Calculated properties

amorphous InGaZnO4 (cooled at 3 K/ps), O atom (bonded to 1 In, 1 Ga and 2 Zn; 2.74 Å from the defect) at interstitial H (charge -1; as H on metal; nearest metals Ga at 1.6 Å, In at 2.1 Å, Zn at 2.6 Å, Zn at 3.2 Å and Zn at 3.3 Å) / r²SCAN (remark: not checked against measurements; a learned potential made the glass; usually not the lowest form at this charge; includes a lasting rearrangement of the glass; without the cell's charged background, about 0.2 eV higher per unit of positive charge; with the core hole its sign may differ) / initial-state O 1s core-level shift (CLS) from the mean O binding energy in the defect-free film: 0.60 eV / initial-state oxygen 1s core-electron binding energy minus that of the same atom without the defect: 0.34 eV